First-principles data

At the rVV10 level, trigonal Mo₃S₄Se₂ in P3m1, no. 156 shows a formation energy per atom of -0.6 eV atom⁻¹.